1. Zn2SSe in Pmn2_1, No. 31: DFT-PBEsol total (electronic + ionic) dielectric constant 9.5
2. Ba2ZrTiO6 in Fm-3m: DFT-PBE (remark: doubtful) total (electronic + ionic) dielectric constant 273.9
3. rhombohedral BaTiO3 in R3m, +4.5% biaxial strain in the (0001) plane: DFT-PBEsol total (electronic + ionic) dielectric constant 31.6; vs observed: unstrained BaTiO3 (trigonal perovskite, R3m): static permittivity 500 (173 to 203 K, approximate, below 100 MHz)
4. GaAlSb2 in P-4m2: DFT (r2SCAN) (remark: doubtful) total (electronic + ionic) dielectric constant 13.8
5. TiCl4 in P2/c, on the lattice of ZrCl4: PBE+D3(BJ) total (electronic + ionic) dielectric constant 6.7
6. cubic boron arsenide, -0.5% (001) biaxial strain: DFT-PBE total (electronic + ionic) dielectric constant 9.9
7. aluminum gallium nitride (AlGaN2) in R-3m, No. 166: DFT (r2SCAN) total (electronic + ionic) dielectric constant 28.9
8. scandium gallium nitride (Sc2GaN3) in P-3m1, No. 164, +1% (0001) biaxial strain: DFT-PBE total (electronic + ionic) dielectric constant 56.4
9. BeSe in P42/mnm: revPBE+D3(BJ) total (electronic + ionic) dielectric constant 7.3
10. indium(III) sulfide (In2S3) in Cc, No. 9: DFT-PBEsol total (electronic + ionic) dielectric constant 11.5; vs observed: In2S3 (β, I41/amd): static permittivity 13.5 (300 K, n-type)
11. α-cristobalite SiO2 in P41212: DFT (LDA) total (electronic + ionic) dielectric constant 4.1; vs observed: static permittivity 3.81 (cristobalite, ceramic, microwave frequency)
12. wurtzite lithium iodide, -1.2% (0001) biaxial strain: DFT-PBE total (electronic + ionic) dielectric constant 5.1; vs observed: unstrained LiI (Fm-3m): static permittivity 16.904 (300 K)